| compound | symmetry | case | method | remark | result |
|---|---|---|---|---|---|
| Pt₉ZrMg₂ | P4/mmm | neutral Mg antisite on the Pt site (Mg(Pt)) (site 1 of 4), 24-site supercell | r2SCAN+SOC | - | electronic density of states near the Fermi level (within about 0.4 eV) 0.583 states/eV per atom |
| TaSn2S3Se3 | P3m1 | Te substituting for Se (site 1 of 3), 1 in 12 | DFT (LDA) | - | electronic density of states near the Fermi level (within about 0.4 eV) 0.285 states/eV per atom |
| InZnAg₅ | P4/mmm | neutral Ag vacancy (V(Ag)) (11-fold site), 28-site supercell | DFT (r2SCAN) | - | electronic density of states near the Fermi level (within about 0.4 eV) 0.328 states/eV per atom |
| InZnAg | P3m1 | - | DFT (r2SCAN) | doubtful | electronic density of states near the Fermi level (within about 0.4 eV) 0.315 states/eV per atom |
| Al₅Ru₆Mo | Immm | - | hybrid DFT (HSE06) | - | electronic density of states near the Fermi level (within about 0.4 eV) 0.307 states/eV per atom |
| Zr3TiSeTe7 | P3m1 | neutral Zr vacancy (site 3 of 3), 36-atom cell | GAM | - | electronic density of states near the Fermi level (within about 0.4 eV) 0.532 states/eV per atom |
| Pd₂Pt₆Ca₂P | Cm | Pt-site Ag (Ag(Pt)) (8-fold site), 1-in-18 replacement | HSE12s | - | electronic density of states near the Fermi level (within about 0.4 eV) 0.350 states/eV per atom |
| FeBiO4 | Cmmm | - | DFT (r2SCAN) | - | electronic density of states near the Fermi level (within about 0.4 eV) 0.124 states/eV per atom; degree of spin polarisation around E_F 64.38 %; G_VRH 76.37 GPa; Young's modulus E in the Hill approximation 199.9 GPa; maximum local spin moment 4.051 Bohr magnetons; ν (Hill average) 0.309 |
| PtIrCa₂N₂ | Pmmm | - | DFT (PBEsol) | - | electronic density of states near the Fermi level (within about 0.4 eV) 0.327 states/eV per atom |
| AlHf₄GeB₂ | Amm2 | - | DFT (r2SCAN) | - | electronic density of states near the Fermi level (within about 0.4 eV) 0.473 states/eV per atom |
| BiSn₄In₁₀ | I4/m | In-site Ag (Ag(In)) (8-fold site), 1-in-20 replacement | OFR2 | - | electronic density of states near the Fermi level (within about 0.4 eV) 0.383 states/eV per atom |
| TaSi₂ | P3₁12 | Ta-site Sb (Sb(Ta)), 1-in-9 replacement | DFT (PBEsol) | - | electronic density of states near the Fermi level (within about 0.4 eV) 0.316 states/eV per atom |
| In₂Ni₆C | Fm-3m | neutral C self-interstitial (Cᵢ), 36-site supercell | DFT (LDA) | - | electronic density of states near the Fermi level (within about 0.4 eV) 0.578 states/eV per atom |
| Cu₂GeTe₃ | Imm2 | Cu-site Cd (Cd(Cu)), Cd doping level: 25% | DFT (LDA) | - | electronic density of states near the Fermi level (within about 0.4 eV) 0.247 states/eV per atom |
| Pt₅Ba₈ | Amm2 | neutral Ba vacancy (V(Ba)) (4-fold site), 26-site supercell | DFT (r2SCAN) | - | electronic density of states near the Fermi level (within about 0.4 eV) 0.609 states/eV per atom |
| NiSrBaSbO₆ | F-43m | - | SCAN | - | electronic density of states near the Fermi level (within about 0.4 eV) 0.157 states/eV per atom |
| AgFr₂F₆ | Fm-3m | neutral interstitial Cu atom (Cuᵢ), 36-site supercell | DFT (r2SCAN) | doubtful: the average over energy may be far from the value at the Fermi level itself, and can even change the other way | electronic density of states near the Fermi level (within about 0.4 eV) 0.105 states/eV per atom |
| MnNbTaB₄ | Imm2 | Ta-site Zr (Zr(Ta)), 1-in-5 replacement | DFT (r2SCAN) | - | electronic density of states near the Fermi level (within about 0.4 eV) 0.230 states/eV per atom; degree of spin polarisation around E_F -6.05 %; total spin magnetic moment of the cell 12.91 Bohr magnetons; maximum local spin moment 2.809 Bohr magnetons |
| Ga₅IrZr | P4/mmm | - | vdW-DF2 | - | electronic density of states near the Fermi level (within about 0.4 eV) 0.382 states/eV per atom |
| Pd2B | Pnnm | - | optB88-vdW | - | electronic density of states near the Fermi level (within about 0.4 eV) 0.271 states/eV per atom |
| MnFe₄Si₇ | I4/mmm | middle pair | DFT (r2SCAN) | - | electronic density of states near the Fermi level (within about 0.4 eV) 0.320 states/eV per atom; degree of spin polarisation around E_F 27.44 %; total spin magnetic moment of the cell 8.295 Bohr magnetons; maximum local spin moment 3.526 Bohr magnetons; pair interaction energy E_int (negative values indicate attraction) 0.610 eV |
| 2H-TaSe₂ | P6₃/mmc | Ta-site Gd (Gd(Ta)), 1-in-8 replacement | SCAN+rVV10 | - | electronic density of states near the Fermi level (within about 0.4 eV) 0.467 states/eV per atom; degree of spin polarisation around E_F 4.55 %; total spin magnetic moment of the cell 7.014 Bohr magnetons; maximum local spin moment 6.883 Bohr magnetons |
| PdSr₃Ba | Pm-3m | Ba-site Cs (Cs(Ba)), 1-in-8 replacement | r2SCAN+SOC | - | electronic density of states near the Fermi level (within about 0.4 eV) 0.837 states/eV per atom |
| Pt₂BaAs₂ | I4/mmm | neutral interstitial H atom (Hᵢ), 25-site supercell | DFT (r2SCAN) | - | electronic density of states near the Fermi level (within about 0.4 eV) 0.407 states/eV per atom |